When ordered PdSe0.5S1.5 [P-3m1, No. 164] is calculated with DFT-LDA, the DOS within ~0.4 eV of E_F is 0.358 states/eV per atom.

When the lutetium scandium aluminum sulfide LuScAl4S8 [C2/m, No. 12] is calculated with TM, the DOS within ~0.4 eV of E_F is 0.324 states/eV per atom.

When NiAg4 intermetallic [I4/m, No. 87] is calculated with SCAN, the DOS within ~0.4 eV of E_F is 0.579 states/eV per atom.

We ran r²SCAN on Ag3Cd2BiO6 [C2/m] (-2% biaxial strain in the (010) plane) and found that its DOS within ~0.4 eV of E_F is 0.177 states/eV per atom, its strain energy E_s is 8.561 meV per atom and its average in-plane stress (tensile positive) is -4.401 GPa.

When the tungsten zirconium carbide WZrC2 [P-6, No. 174] is calculated with r²SCAN, the DOS within ~0.4 eV of E_F is 0.491 states/eV per atom.

When Ti3C2Si [P63/mmc] is calculated with rev-vdW-DF2, the DOS within ~0.4 eV of E_F is 0.312 states/eV per atom.

When VMoNi10 intermetallic [P-1, No. 2] is calculated with HSE, the DOS within ~0.4 eV of E_F is 0.581 states/eV per atom and the energy relative to the composition-weighted average of VNi5 and MoNi5 in their C2/m forms is -0.083 meV per atom.

We ran TM on Sc6P3TeSe2 [C2/m, No. 12] and found that its DOS within ~0.4 eV of E_F is 0.394 states/eV per atom.

We ran SG4 on Zr2Si2TeSe [P4mm, No. 99] (remark: doubtful: it relaxed to a cell whose proportions differ from the given one's by over 8%) and found that its DOS within ~0.4 eV of E_F is 0.179 states/eV per atom.

When FePd2Cu intermetallic [Fmmm, No. 69] is calculated with PBEsol+SOC, the DOS within ~0.4 eV of E_F is 0.628 states/eV per atom, the largest local spin magnetic moment μ_spin is 3.170 μ_B and the maximum on-site orbital magnetic moment (absolute value) is 0.085 μ_B.

When Mg2Sr intermetallic [I41/amd, No. 141] is calculated with GGA-PBEsol, the DOS within ~0.4 eV of E_F is 0.756 states/eV per atom.

When Ta2V [P4/nmm] is calculated with MS0, the DOS within ~0.4 eV of E_F is 1.384 states/eV per atom.